Calculated properties

We ran rev-vdW-DF2 on surface-bound Al(N(CH3)2)I2 on Al3Ti (110), Al-terminated and found that its longest Al–I bond in the adsorbed species is 2.85 Å.
When AlClI3 adsorbed on the Al-terminated (110) surface of γ-TiAl is calculated with rev-vdW-DF2 (remark: a bond is so stretched that an adsorbate may be little more than its pieces), the longest Al–I bond in the adsorbed species is 2.94 Å.